DFT results

[SevenNet-l3i5 (machine-learned potential)] CdCuSi in F-43m, no. 216: bulk modulus = 72 GPa
[DFT-PBEsol] Mg2HfZrPt4 in P4/mmm, no. 123: bulk modulus = 169 GPa
[DFT-PBEsol] SrCaLa2Pd4As4 in C2/m, no. 12: bulk modulus = 85 GPa
[HSE12s] Y6InBiO2 in Fm-3m, no. 225: bulk modulus = 85 GPa
[DFT-PBEsol] Mo2CuRh in I4/mmm, no. 139: bulk modulus = 258 GPa
[DFT-PBEsol] Zn2HfTiN4 in P2/m, no. 10: bulk modulus = 218 GPa
[PET-MAD-S 1.6 (machine-learned potential)] Ti2Ge3C5 in P3m1, no. 156: bulk modulus = 162 GPa
[DFT-PBEsol] InGa6As5Sb2 in Imm2: bulk modulus = 61 GPa
[PET-OMat-S (machine-learned potential)] La2CuZnN in P4/mmm: bulk modulus = 75 GPa
[rVV10] WSn2S2Se4 in P3m1, no. 156: bulk modulus = 38 GPa
[HSE12s] BaPdAgGa in R3m, no. 160: bulk modulus = 48 GPa
[SevenNet-l3i5 (machine-learned potential)] V5Ir in Cmmm, no. 65: bulk modulus = 213 GPa